Computed values

Q: What does r²SCAN give for MoRhPt6 intermetallic (C2/m, #12)?
A: The resistivity times mean free path along worst axis is 15.5 ×10⁻¹⁶ Ω m².

Q: What does r²SCAN give for dihafnium nitride (I4_1/amd, #141)?
A: The electrons per atom (filled shells, Hf 5d) is 2.8, the band centre from the Fermi level (filled shells, Hf 5d) is -2.56 eV, the electrons per atom (filled shells, N 2p) is 4.1 and the band centre from the Fermi level (filled shells, N 2p) is -5.52 eV.